{"compound": "tungstyl chloride (WO₂Cl₂)", "space_group": "Cc", "method": "rVV10", "mean electron effective mass [electron masses]": 0.76}
{"compound": "zirconium orthogermanate (ZrGeO₄)", "space_group": "I4₁/amd", "method": "SCAN", "mean electron effective mass [electron masses]": 0.58}
{"compound": "InAl₄PSb₄", "space_group": "I4̄", "method": "WC", "mean electron effective mass [electron masses]": 0.30}
{"compound": "Sn₅Ge₃O₈", "space_group": "Pmm2", "method": "r2SCAN+rVV10", "mean electron effective mass [electron masses]": 0.24}
{"compound": "Mg4Cd3Hg3S2Se8", "space_group": "Pm", "method": "mBJ", "mean electron effective mass [electron masses]": 0.18}
{"compound": "Rb₅AuO₂Te", "space_group": "P4/mmm", "method": "PBEsol+D3(BJ)", "mean electron effective mass [electron masses]": 0.90}
{"compound": "BeZnGe₂As₄", "space_group": "I4̄", "method": "GAM", "mean electron effective mass [electron masses]": 0.04}
{"compound": "AsSCl", "space_group": "P3m1", "method": "PBEsol+D3", "mean electron effective mass [electron masses]": 0.54}